[DFT-r2SCAN] Rh₂ZrMg (space group #123): volume per atom = 16.3 Å³ per atom
[DFT-r2SCAN] Ca2PaN3 (space group C2/m), neutral N vacancy, N-rich: formation enthalpy = 4.27 eV
[DFT-r2SCAN] V₂Te (space group #59): volume per atom = 18.0 Å³ per atom
[DFT-r2SCAN] Al₄Pd₂Ni₁₃W (space group #83): ΔH_f = -0.38 eV per atom